Simulation summary

crystal & symmetry & theory & birefringence & refractive index & measured \\
\hline
magnesium niobate & #60 & HSE06, of the electrons alone, at long wavelengths & 0.168 & 2.064 & - \\
YScO2(O2) & #8 & r²SCAN, of the electrons alone, at long wavelengths & 0.175 & 2.049 & - \\
columbite-type magnesium metavanadate & - & r²SCAN, of the electrons alone, at long wavelengths & 0.246 & 2.366 & - \\
barium stannate & #15 & r²SCAN, of the electrons alone, at long wavelengths & 0.105 & 1.797 & BaSnO3 (Pm-3m): refractive index 1.92 (single crystal, at 1800 nm, melt-grown) \\